{"compound": "SiO2/Si(001) interface", "system": "Si atom (bonded to 1 F at 1.59 Å, 1 O at 1.64 Å and 2 Si at 2.33 to 2.37 Å; bonded to the added F; 0.8 Å into the Si from the interface) at a regular Si-Si bond with added 2 F (charge 0; 1.1 Å into the amorphous SiO2 from the interface) in a stack", "method": "r2SCAN ΔSCF on HSE06 geometries", "remark": "atoms' shifts narrowly missed their lab check; one small model of the interface; atoms move off their sites; the frozen core made Si's shifts 12% too large in test molecules", "silicon 2p core-electron binding energy relative to its average inside the Si with the defect absent [eV]": 2.02}
{"compound": "Si4O5N2/Si(001) interface", "system": "Si atom (bonded to 3 O at 1.59 to 1.78 Å and 1 Si at 2.32 Å; 1.7 Å from the defect's centre; 0.9 Å into the amorphous Si4O5N2 from the interface) at an N vacancy (charge +1; 1.9 Å into the amorphous Si4O5N2 from the interface) in a stack", "method": "HSE06 ΔSCF", "remark": "atoms' shifts narrowly missed their lab check; one small model of the interface; atoms move off their sites; the frozen core made Si's shifts 12% too large in test molecules", "E_B(Si 2p, with defect) − E_B(Si 2p, same atom without defect) [eV]": 1.44}
{"compound": "m-HfO2(001) on a-SiO2", "system": "Si atom (bonded to 3 O at 1.54 to 1.55 Å; 2.6 Å from the defect's centre; 3.4 Å into the amorphous SiO2 from the interface) at an O vacancy (charge +2; 3.4 Å into the amorphous SiO2 from the interface) in a stack", "method": "HSE06 ΔSCF", "remark": "atoms' shifts narrowly missed their lab check; one small model of the interface; atoms move off their sites; the frozen core made Si's shifts 12% too large in test molecules", "E_B(Si 2p, with defect) − E_B(Si 2p, same atom without defect) [eV]": 2.62}
{"compound": "orthorhombic-phase (100) Hf0.5Zr0.5O2 on top of a-SiO2", "system": "Si atom (bonded to 4 O at 1.58 to 1.69 Å; 2.6 Å from the defect's centre; 0.9 Å into the amorphous SiO2 from the interface) at an O vacancy (charge +2; 0.4 Å into the orthorhombic Hf0.5Zr0.5O2 from the interface) in a stack", "method": "HSE06 ΔSCF", "remark": "atoms' shifts narrowly missed their lab check; one small model of the interface; the alloy is an ordered stand-in; the frozen core made Si's shifts 12% too large in test molecules", "E_B(Si 2p, with defect) − E_B(Si 2p, same atom without defect) [eV]": 0.82}
{"compound": "SiO2/Si0.75Ge0.25(110) system with the in-plane lattice parameter fixed to that of Si", "system": "Si atom (bonded to 4 O at 1.59 to 1.63 Å; bonded to the added O; 4.3 Å into the amorphous SiO2 from the interface) at a Si dangling bond (backed by three O) with added OH (charge 0; 4.5 Å into the amorphous SiO2 from the interface) in a stack", "method": "r2SCAN ΔSCF on HSE06 geometries", "remark": "atoms' shifts narrowly missed their lab check; one small model of the interface; the frozen core made Si's shifts 12% too large in test molecules", "E_B(Si 2p, with defect) − E_B(Si 2p, same atom without defect) [eV]": 0.26}
{"compound": "Si2N2O/Si(001) interface", "system": "Si atom (bonded to 1 F at 1.57 Å, 1 O at 1.66 Å and 2 N at 1.69 to 1.74 Å; bonded to the added F; 3.4 Å into the amorphous Si2N2O from the interface) at a Si dangling bond (backed by two N and one O) with added F (charge 0; 3.2 Å into the amorphous Si2N2O from the interface) in a stack", "method": "HSE06 ΔSCF", "remark": "atoms' shifts narrowly missed their lab check; one small model of the interface; the frozen core made Si's shifts 12% too large in test molecules", "E_B(Si 2p, with defect) − E_B(Si 2p, same atom without defect) [eV]": 1.14}
{"compound": "Hf0.5Zr0.5O2/SiO2 on Si(001)", "system": "Si atom (bonded to 3 O at 1.69 to 1.78 Å and 1 Zr at 3.26 Å; 1.3 Å from the defect's centre; 0.7 Å into the amorphous SiO2 from the SiO2/Hf0.5Zr0.5O2 interface nearest the channel's lower face) at an O vacancy (charge 0; 0.1 Å into the amorphous Hf0.5Zr0.5O2 from the SiO2/Hf0.5Zr0.5O2 interface nearest the channel's lower face) in a stack", "method": "HSE06 ΔSCF", "remark": "atoms' shifts narrowly missed their lab check; one small model of the interface; the frozen core made Si's shifts 12% too large in test molecules", "E_B(Si 2p, with defect) − E_B(Si 2p, same atom without defect) [eV]": -1.20}
{"compound": "rutile GeO2", "space_group": "No. 136", "system": "silicon–silicon complex (Si_Ge–Si_Ge), charge 0, atom: Si with 6 O at 1.79 to 1.88 Å, part of the defect", "method": "PBEsol ΔSCF on r2SCAN geometries", "remark": "such values missed their lab check; the frozen core may make Si's shifts 10 to 20% too large", "Si 2p core-level shift with respect to Si_Ge in the 0 charge state [eV]": 0.03}
{"compound": "SiO2 (nitrided) on SiC (4H polytype, (11-20) plane)", "system": "Si atom (bonded to 4 C at 1.88 to 1.90 Å; 4.2 Å from the defect's centre; 6.8 Å into the 4H-SiC from the other interface) at interstitial H (charge +1; 7.3 Å into the 4H-SiC from the interface) in a stack", "method": "HSE06 ΔSCF", "remark": "atoms' shifts narrowly missed their lab check; one small model of the interface; the frozen core made Si's shifts 12% too large in test molecules", "E_B(Si 2p, with defect) − E_B(Si 2p, same atom without defect) [eV]": 0.39}
{"compound": "ordered Hf0.5Zr0.5O2", "space_group": "No. 7", "system": "carbon–silicon complex (C_O–Si_Hf), polar orthorhombic phase, Hf and Zr in alternate (001) planes, charge +2, on the O site with 2 Hf at 2.12 to 2.24 Å and 2 Zr at 2.15 to 2.26 Å, atom: Si with 4 O at 1.69 to 1.90 Å and 1 C at 1.87 Å, part of the defect", "method": "PBEsol ΔSCF on r2SCAN geometries", "remark": "such values missed their lab check; the frozen core may make Si's shifts 10 to 20% too large", "Si 2p core-level shift with respect to Si_Hf in the 0 charge state [eV]": -0.46}
{"compound": "4H-SiC", "space_group": "P63mc", "system": "B on Si's site next to Cl on C's site, 4H polytype, charge 0, on the C site with 4 Si at 1.88 to 1.90 Å and the Si site with 4 C at 1.88 to 1.89 Å, atom: Si with 3 C at 1.85 Å and 3 Si at 2.48 to 2.49 Å, 2.6 Å from the defect", "method": "PBEsol ΔSCF on r2SCAN geometries", "remark": "such values missed their lab check; the frozen core may make Si's shifts 10 to 20% too large", "Si 2p binding energy shift with respect to the corresponding site in the pristine bulk [eV]": -1.02, "Si 2p core-level binding energy shift relative to the average over Si sites in the perfect crystal [eV]": -1.04}
{"compound": "SiO2 on Si3N4", "system": "Si atom (bonded to 2 O at 1.60 to 1.62 Å and 2 N at 1.67 to 1.80 Å; bonded to the added O; 0.8 Å into the amorphous Si3N4 from the interface) at a Si dangling bond (backed by two N and one O) with added O (charge -1; 0.1 Å into the amorphous Si3N4 from the interface) in a stack", "method": "PBEsol ΔSCF on HSE06 geometries", "remark": "atoms' shifts narrowly missed their lab check; one small model of the interface; a lower structure may be missing; the frozen core made Si's shifts 12% too large in test molecules", "E_B(Si 2p, with defect) − E_B(Si 2p, same atom without defect) [eV]": 0.16, "ΔE_B^initial(Si 2p) vs. the same atom without the defect [eV]": 0.09, "core-hole screening contribution to the Si 2p shift with respect to the same atom in the absence of the defect [eV]": 0.07}
{"compound": "pseudomorphic Si0.5Ge0.5 on Si(001)", "system": "Si atom (bonded to 2 Si at 2.35 to 2.48 Å and 1 Ge at 2.40 Å; 2.1 Å from the defect's centre; 6.3 Å into the Si0.5Ge0.5 from the interface) at a Ge vacancy (charge 0; 4.9 Å into the Si0.5Ge0.5 from the interface) in a stack", "method": "r2SCAN ΔSCF on HSE06 geometries", "remark": "atoms' shifts narrowly missed their lab check; one small model of the interface; the frozen core made Si's shifts 12% too large in test molecules", "E_B(Si 2p, with defect) − E_B(Si 2p, same atom without defect) [eV]": -0.11}
{"compound": "amorphous ZrO2 on amorphous SiO2", "system": "Si atom (bonded to 4 O at 1.57 to 1.73 Å; 2.2 Å from the defect's centre; 1.5 Å into the amorphous SiO2 from the interface) at an O vacancy (charge +2; 3.1 Å into the amorphous SiO2 from the interface) in a stack", "method": "r2SCAN ΔSCF on HSE06 geometries", "remark": "atoms' shifts narrowly missed their lab check; one small model of the interface; the frozen core made Si's shifts 12% too large in test molecules; not converged with the cell's size", "E_B(Si 2p, with defect) − E_B(Si 2p, same atom without defect) [eV]": 0.27}
{"compound": "rhombohedral LaAlO3", "space_group": "R-3c", "system": "Si on Al's site next to Sr on La's site, charge 0, atom: Si with 6 O at 1.80 to 1.83 Å, part of the defect", "method": "HSE06 ΔSCF on r2SCAN geometries", "remark": "such values missed their lab check; the frozen core may make Si's shifts 10 to 20% too large", "Si 2p core-level shift with respect to Si_Al in the +1 charge state [eV]": -0.12}
{"compound": "GaN", "system": "beryllium–silicon complex (Be_Ga–Si_Ga), charge 0, atom: Si with 4 N at 1.75 to 1.81 Å, part of the defect", "method": "r2SCAN ΔSCF", "remark": "such values missed their lab check; the frozen core may make Si's shifts 10 to 20% too large", "Si 2p core-level shift with respect to Si_Ga in the +1 charge state [eV]": -0.52, "initial-state contribution to the Si 2p core-level shift relative to substitutional Si on the Ga site in charge state +1 [eV]": -0.53, "final-state contribution to the Si 2p core-level shift relative to Si on the Ga site in charge state +1 [eV]": 0.01}
{"compound": "sapphire (Al2O3)", "system": "nitrogen–silicon complex (N_O–Si_Al), charge -2, atom: Si with 1 N at 1.69 Å and 2 O at 1.76 Å, part of the defect", "method": "r2SCAN ΔSCF", "remark": "such values missed their lab check; the frozen core may make Si's shifts 10 to 20% too large", "Si 2p core-level shift with respect to Si_Al in the +1 charge state [eV]": -4.89, "initial-state contribution to the Si 2p core-level shift relative to substitutional Si on the Al site in charge state +1 [eV]": -4.68, "final-state contribution to the Si 2p core-level shift relative to Si on the Al site in charge state +1 [eV]": -0.21}
{"compound": "HfO2 on Si(110) with an interfacial SiO2 layer", "system": "Si atom (bonded to 4 O at 1.60 to 1.73 Å; 2.3 Å from the defect's centre; 1.1 Å into the amorphous SiO2 from the Si/SiO2 interface at the channel's lower face) at interstitial H (charge +1; 1.5 Å into the amorphous SiO2 from the Si/SiO2 interface at the channel's lower face) in a stack", "method": "r2SCAN ΔSCF on HSE06 geometries", "remark": "atoms' shifts narrowly missed their lab check; one small model of the interface; the frozen core made Si's shifts 12% too large in test molecules", "E_B(Si 2p, with defect) − E_B(Si 2p, same atom without defect) [eV]": 1.07}
{"compound": "hexagonal La2O3", "system": "silicon–vacancy complex (Si_La–V_O), charge +3, on the O site with 6 La at 2.73 Å and the O site with 4 La at 2.37 to 2.45 Å, atom: Si with 4 O at 1.66 to 1.68 Å, part of the defect", "method": "HSE06 ΔSCF on r2SCAN geometries", "remark": "such values missed their lab check; the frozen core may make Si's shifts 10 to 20% too large", "Si 2p core-level shift with respect to Si_La in the +1 charge state [eV]": 0.17}
{"compound": "GaN(1-100)–SiO2 interface structure", "system": "Si atom (bonded to 2 O at 1.60 to 1.61 Å, 1 N at 1.84 Å and 1 Si at 2.48 Å; 1.5 Å from the defect's centre; 0.9 Å into the amorphous SiO2 from the interface) at an O vacancy (charge 0; 1.4 Å into the amorphous SiO2 from the interface) in a stack", "method": "HSE06 ΔSCF", "remark": "atoms' shifts narrowly missed their lab check; one small model of the interface; the frozen core made Si's shifts 12% too large in test molecules", "E_B(Si 2p, with defect) − E_B(Si 2p, same atom without defect) [eV]": -0.63}
{"compound": "a-SiO2 on a-InGaZnO4 (model 2)", "system": "Si atom (bonded to 4 O at 1.57 to 1.77 Å; 2.7 Å from the defect's centre; 5.1 Å into the amorphous SiO2 from the interface) at an O vacancy with added H (charge +3; 4.6 Å into the amorphous SiO2 from the interface) in a stack", "method": "HSE06 ΔSCF", "remark": "atoms' shifts narrowly missed their lab check; one small model of the interface; includes a wider rearrangement of the stack; atoms move off their sites; the passivant doesn't stay bonded at the defect; the frozen core made Si's shifts 12% too large in test molecules", "Si 2p binding energy shift relative to the average inside the defect-free amorphous SiO2 [eV]": 2.30}
{"compound": "Al2O3/Si(001) interface", "system": "Si atom (bonded to 1 H at 1.54 Å, 1 O at 1.70 Å and 2 Si at 2.31 to 2.35 Å; bonded to the added H; 0.7 Å into the Si from the interface) at interstitial H (charge -1; 0.9 Å into the Si from the interface) in a stack", "method": "r2SCAN ΔSCF on HSE06 geometries", "remark": "atoms' shifts narrowly missed their lab check; one small model of the interface; the frozen core made Si's shifts 12% too large in test molecules", "E_B(Si 2p, with defect) − E_B(Si 2p, same atom without defect) [eV]": -1.32}
{"compound": "HfO2/SiO2/Si0.75Ge0.25(001) (channel strained to Si)", "system": "Si atom (bonded to 1 O at 1.68 Å, 1 N at 1.70 Å, 1 Si at 2.31 Å and 1 Ge at 2.33 Å; bonded to the added N; 0.7 Å into the Si0.75Ge0.25 from the Si0.75Ge0.25/SiO2 interface at the channel's upper face) at a Si dangling bond (backed by one Ge, one O and one Si) with added NH2 (charge 0; 0.3 Å into the amorphous SiO2 from the Si0.75Ge0.25/SiO2 interface at the channel's upper face) in a stack", "method": "PBEsol ΔSCF on HSE06 geometries", "remark": "atoms' shifts narrowly missed their lab check; one small model of the interface; the alloy is an ordered stand-in; the frozen core made Si's shifts 12% too large in test molecules", "E_B(Si 2p, with defect) − E_B(Si 2p, same atom without defect) [eV]": 0.13, "ΔE_B^initial(Si 2p) vs. the same atom without the defect [eV]": 0.09, "core-hole screening contribution to the Si 2p shift with respect to the same atom in the absence of the defect [eV]": 0.04}
{"compound": "Si3N4 on the polar faces of Al0.25Ga0.75N", "system": "Si atom (bonded to 2 N at 1.81 to 1.85 Å and 2 Si at 2.25 to 2.32 Å; 1.1 Å from the defect's centre; 3.7 Å into the amorphous Si3N4 from the interface at the N face (000-1) of Al0.25Ga0.75N) at an N vacancy (charge -1; 3.7 Å into the amorphous Si3N4 from the interface at the N face (000-1) of Al0.25Ga0.75N) in a stack", "method": "r2SCAN ΔSCF on HSE06 geometries", "remark": "atoms' shifts narrowly missed their lab check; one small model of the interface; the frozen core made Si's shifts 12% too large in test molecules", "E_B(Si 2p, with defect) − E_B(Si 2p, same atom without defect) [eV]": -1.76}
{"compound": "Si3N4/GaN (polar faces)", "system": "Si atom (bonded to 3 N at 1.73 to 1.77 Å and 1 Si at 2.38 Å; 1.4 Å from the defect's centre; 5.7 Å into the amorphous Si3N4 from the interface at the N face (000-1) of GaN) at an N vacancy (charge +1; 5.3 Å into the amorphous Si3N4 from the interface at the N face (000-1) of GaN) in a stack", "method": "r2SCAN ΔSCF on HSE06 geometries", "remark": "atoms' shifts narrowly missed their lab check; one small model of the interface; includes a wider rearrangement of the stack; atoms move off their sites; a bond of the stack has broken; the frozen core made Si's shifts 12% too large in test molecules", "E_B(Si 2p, with defect) − E_B(Si 2p, same atom without defect) [eV]": -0.39}
{"compound": "amorphous SiO2 capacitor with Ru(0001) electrodes and 1.1 excess O atoms per nm²", "system": "Si atom (bonded to 3 O at 1.65 to 1.67 Å and 1 N at 1.65 Å; bonded to the added N; 5.4 Å into the amorphous SiO2 from the electrode's outer plane) at N on O's site (4.4 Å into the amorphous SiO2 from the electrode's outer plane) in a stack", "method": "PBEsol ΔSCF on r2SCAN geometries", "remark": "atoms' shifts narrowly missed their lab check; one small model of the interface; the shift's zero is unsure by a few tenths of an eV; the frozen core made Si's shifts 12% too large in test molecules", "Si 2p core-level shift relative to the mean binding energy 3 to 5.5 Å from the metal in defect-free amorphous SiO2 [eV]": -2.34, "Si 2p binding-energy shift excluding final-state screening, referenced to the average 3 to 5.5 Å from the metal in amorphous SiO2 without the defect [eV]": -1.41, "final-state (screening) contribution to the Si 2p binding-energy shift with respect to the mean peak position 3–5.5 Å from the metal in amorphous SiO2 without the defect [eV]": -0.93}
{"compound": "SiO2/Si0.5Ge0.5(001) system with the in-plane lattice parameter fixed to that of Si", "system": "Si atom (bonded to 3 O at 1.63 to 1.65 Å and 1 Si at 2.41 Å; 1.5 Å from the defect's centre; 1.3 Å into the amorphous SiO2 from the interface) at an O vacancy (charge 0; 2.7 Å into the amorphous SiO2 from the interface) in a stack", "method": "PBEsol ΔSCF on HSE06 geometries", "remark": "atoms' shifts narrowly missed their lab check; one small model of the interface; the alloy is an ordered stand-in; the frozen core made Si's shifts 12% too large in test molecules; includes this model's interface dipole", "Si 2p XPS peak shift towards higher binding energy from the mean peak position inside defect-free Si0.5Ge0.5 [eV]": 2.85, "Si 2p initial-state shift with respect to the average binding energy in the interior of the Si0.5Ge0.5 without the defect [eV]": 1.37, "final-state contribution to the Si 2p binding-energy shift relative to the mean line inside defect-free Si0.5Ge0.5 [eV]": 1.48}